[r²SCAN] Ga2ZnCu2Se5 (Cm) (remark: doubtful: the gap is so narrow that the bands may be inverted): directionally averaged hole effective mass (harmonic mean) = 0.557 m_0
[r²SCAN] AgGeSeF (P4/nmm): directionally averaged hole effective mass (harmonic mean) = 0.424 m_0
[rVV10] ZrOHI (R-3m): directionally averaged hole effective mass (harmonic mean) = 0.547 m_0, isotropic shear modulus μ (Hill approximation) = 25.87 GPa, isotropic Young's modulus in the Voigt–Reuss–Hill (VRH) scheme = 66.80 GPa, C11 = 155.4 GPa, C12 = 50.34 GPa
[r²SCAN] CaLiAs (P63/mmc): directionally averaged hole effective mass (harmonic mean) = 0.250 m_0
[r²SCAN] MgZn2HgTe4 (Pm): directionally averaged hole effective mass (harmonic mean) = 0.217 m_0
[BEEF-vdW] ordered ZnS0.4Te0.6 (R3m): directionally averaged hole effective mass (harmonic mean) = 0.228 m_0
[GGA-PBEsol] Zn4MgSTe4 (I-4): directionally averaged hole effective mass (harmonic mean) = 0.265 m_0, isotropic shear modulus μ (Hill approximation) = 21.88 GPa, isotropic Young's modulus in the Voigt–Reuss–Hill (VRH) scheme = 57.42 GPa, C11 = 75.07 GPa, C12 = 35.86 GPa
[GGA-PBEsol] ZnBeTe2 (Pmc21): directionally averaged hole effective mass (harmonic mean) = 0.322 m_0, isotropic shear modulus μ (Hill approximation) = 30.69 GPa, isotropic Young's modulus in the Voigt–Reuss–Hill (VRH) scheme = 77.60 GPa, Poisson's ratio (Voigt–Reuss–Hill average) = 0.264, polycrystalline longitudinal sound velocity = 4.168 km s⁻¹
[r²SCAN] Ba3Br5Cl (Amm2) (remark: doubtful): directionally averaged hole effective mass (harmonic mean) = 1.349 m_0
[GGA-PBEsol] MgZn2P2 (P-3m1): directionally averaged hole effective mass (harmonic mean) = 0.280 m_0, isotropic shear modulus μ (Hill approximation) = 42.96 GPa, isotropic Young's modulus in the Voigt–Reuss–Hill (VRH) scheme = 109.2 GPa, C11 = 159.4 GPa, C12 = 56.61 GPa
[AM05] Cd4MgTe2Se3 (P1): directionally averaged hole effective mass (harmonic mean) = 0.230 m_0
[SCAN+rVV10] Al2STe2 (Imm2): directionally averaged hole effective mass (harmonic mean) = 0.546 m_0
[r²SCAN] K3In2Cl5 (I4/mmm): directionally averaged hole effective mass (harmonic mean) = 0.505 m_0
[GGA-PBEsol] Li6PO5I (F-43m) (remark: doubtful): directionally averaged hole effective mass (harmonic mean) = 3.081 m_0
[mBJ] Cu2HgSiS2Se2 (Fmm2): directionally averaged hole effective mass (harmonic mean) = 0.524 m_0
[HSE] HfSeH2 (R3m) (remark: doubtful): directionally averaged hole effective mass (harmonic mean) = 0.637 m_0